With transition-state theory on rev-vdW-DF2//r²SCAN+rVV10, we obtain for the etch step (*O)2Si(OH)2 + HCOOH(g) → (*O)Si(OCHO)(OH)2 + *OH (HCOOH breaking the Si-O back bond) on α-quartz SiO$_{2}$(0001) with a geminal silanol density of 9.7 nm⁻² (A$_{cell}$ = 1.44 nm²) (remark: r2SCAN+rVV10 missed its lab check on barriers) a log10 of the rate of crossing the barrier in s⁻¹ (from the gas at 1 Torr, per free site, 25 °C) of -28.2, a log10 of the rate of crossing the barrier in s⁻¹ (from the gas at 1 Torr, per free site, 250 °C) of -16.1, a log10 of the rate of crossing the barrier in s⁻¹ (from the gas at 1 Torr, per free site, 600 °C) of -9.5, a log10 of the rate constant of crossing the barrier in s⁻¹ (from the adsorbed state, 25 °C) of -25.5, a log10 of the rate constant of crossing the barrier in s⁻¹ (from the adsorbed state, 250 °C) of -9.7 and a log10 of the rate constant of crossing the barrier in s⁻¹ (from the adsorbed state, 600 °C) of -1.3.